First-principles data

## scheelite strontium tungstate, -3% [110] uniaxial strain
HSE06 results
calculated bandgap energy: 6.0 eV

## cubic F6 Pd1 Ta1 in No. 225
r2SCAN results
calculated bandgap energy: 0.0 eV

## trigonal Se1 Sn1 Te1 Zn1 in No. 156
rVV10 results
calculated bandgap energy: 0.0 eV

## rhombohedral Hf1 O6 V3 in No. 148, ε_biax = -1.6% in the (0001) plane
PBEsol+DMFT results
calculated bandgap energy: 0.6 eV

## trigonal F6 Ni1 Ru1 in No. 149
PBEsol results
calculated bandgap energy: 0.0 eV

## SbAlO3 in R3m
AM05 results
calculated bandgap energy: 3.1 eV

## tetragonal Au1 Cu1 Zr4 in No. 97
HSE06 results
calculated bandgap energy: 0.0 eV

## rhombohedral As1 Cu1 S1 Si1 in No. 160
LAK results
calculated bandgap energy: 0.6 eV

## orthorhombic Co2 Ni2 Sn1 U1 in No. 44
HSE06 results
calculated bandgap energy: 0.0 eV

## monoclinic Al5 As5 In1 Sb1 in No. 8, -0.8% [010] uniaxial strain
HSE06 results
calculated bandgap energy: 1.6 eV

## chalcopyrite CdSnAs2 in I-42d, +1.5% biaxial strain in the (110) plane
r2SCAN results
calculated bandgap energy: 0.0 eV
lab value: unstrained CdSnAs2 (chalcopyrite, I-42d): band gap = 0.26 eV (298 K)

## trigonal ordered Hg0.375Zn0.625S0.875Se0.125 in No. 156
B1WC results
calculated bandgap energy: 1.3 eV

## hexagonal As1 Mn3 in No. 182
HSE12s results
remark: not the ground state
calculated bandgap energy: 0.0 eV

## hexagonal S2 Se2 V1 W1 in No. 187
HSEsol results
calculated bandgap energy: 0.0 eV

## orthorhombic C1 Cl1 N1 in No. 44
LDA results
calculated bandgap energy: 4.9 eV

## trigonal ordered AlP0.5Sb0.5 in No. 156, in the Ga2PSb lattice
AM05 results
calculated bandgap energy: 0.3 eV